Calculated properties

According to r2SCAN meta-GGA, Li2AuSn (F-43m) has a net magnetic moment of 0.00 μB/atom. At the r2SCAN meta-GGA level, full-Heusler ScPd2Pb shows a net magnetic moment of 0.00 μB/atom. At the r2SCAN meta-GGA level, BaMnZnP2 (P42/mmc) shows a net magnetic moment of 0.00 μB/atom. At the r2SCAN meta-GGA level, CsKLaNbO5 (P4/nmm) shows a net magnetic moment of 0.00 μB/atom. According to GGA-PBE, D019 Co3Pt has a net magnetic moment of 1.42 μB/atom. At the HSE06 hybrid DFT level, BiOF (P1) shows a net magnetic moment of 0.00 μB/atom. At the GGA-PBE level, zircon-type TmCrO4 (remark: 4f moments left out) shows a net magnetic moment of 0.17 μB/atom. At the r2SCAN meta-GGA level, MoMn (Pm-3m) shows a net magnetic moment of 0.71 μB/atom. At the r²SCAN+U level, TlSr2NiO5 (Ima2) shows a net magnetic moment of 0.00 μB/atom. At the GGA-PBE level, BaEuSiO4 (Cm) shows a net magnetic moment of 1.00 μB/atom. According to HSE06 hybrid DFT, NaTaO2 (P-6m2) has a net magnetic moment of 0.00 μB/atom. At the r²SCAN+U level, Ba2VWO6 (Fm-3m) shows a net magnetic moment of 0.00 μB/atom. At the rev-vdW-DF2 level, Tl3BiO3 (P31m) shows a net magnetic moment of 0.00 μB/atom. According to HSEsol, KAgS (P-6m2) has a net magnetic moment of 0.00 μB/atom. At the r²SCAN+rVV10 level, CaBe(OH)4 (I41/a) shows a net magnetic moment of 0.00 μB/atom. According to r²SCAN+rVV10, PaOCl3 (P42/mnm) has a net magnetic moment of 0.00 μB/atom. At the r2SCAN meta-GGA level, AgCa2YSe4 (Cmmm) shows a net magnetic moment of 0.00 μB/atom. At the PBE0 level, BaSc2F8 (C2) shows a net magnetic moment of 0.00 μB/atom. At the r2SCAN meta-GGA level, K5Ni2Sn5As6 (P3m1) shows a net magnetic moment of 0.00 μB/atom. According to r2SCAN meta-GGA, GdPt2BeSi (I4mm) has a net magnetic moment of 0.00 μB/atom. According to r2SCAN meta-GGA, Li2CdHfS4 (Pmn21) has a net magnetic moment of 0.00 μB/atom. At the r2SCAN meta-GGA level, Lu2CoGa8 (P4/mmm) shows a net magnetic moment of 0.00 μB/atom. At the r2SCAN meta-GGA level, MnFe (P4/mmm) shows a net magnetic moment of 1.25 μB/atom. According to r2SCAN meta-GGA, Fe3Ti2O8 (C2/m) has a net magnetic moment of 0.00 μB/atom.